Calculated properties

Crystal, Symmetry, System, Functional, Remark, Result
tetragonal Mo3WCo2Ni8Cu2, #139, -, PET-OMat-S (machine-learned potential), -, mean atomic volume 12.0 Å3/atom
tetragonal Ba2IrAgN, #123, -, r2SCAN+SOC, -, density of states N(E) averaged over approximately EF ± 0.4 eV 0.375 states/eV per atom
tetragonal MgHg2Zn2Se5, #119, -, HISS, -, calculated electronic band gap 1.70 eV
monoclinic Cu2CdSnS3Se, #8, "Bi_Sn, site fraction 1/4", PBEsol, doubtful, substitutional energy 1.13 eV
trigonal Ba2SeH2, #164, "(10-11) face, 10.4 Å thick layer", HISS, -, conduction band minimum below the vacuum level 0.64 eV
orthorhombic AgSbSe, #62, -, PBEsol, without LO-TO splitting, highest optical phonon frequency at Γ 222 1/cm
YSc5S6, C2/m, -, PBEsol, -, mean atomic volume 17.6 Å3/atom
tetragonal Ca6ZnGa, #139, -, r²SCAN, -, density of states N(E) averaged over approximately EF ± 0.4 eV 0.757 states/eV per atom
tetragonal YNpSb2, #123, -, r²SCAN, -, magnetic moment per atom 0.98 μB per atom
ordered W0.75Mo0.25C, -, "thin (100)-oriented layer, ~7 Å thick ({11-20} of the parent hexagonal lattice), outermost Mo replaced by Cr", LDA, -, magnetic moment per atom 0.00 μB per atom
orthorhombic SrH4N2, #70, "Rb_Sr, site fraction 1/4", LAK, doubtful, total spin magnetic moment of the cell 1 μB
monoclinic SrCa2YPt, #10, "W_Sr, site fraction 1/6", PET-OMat-S (machine-learned potential), -, substitutional energy 3.92 eV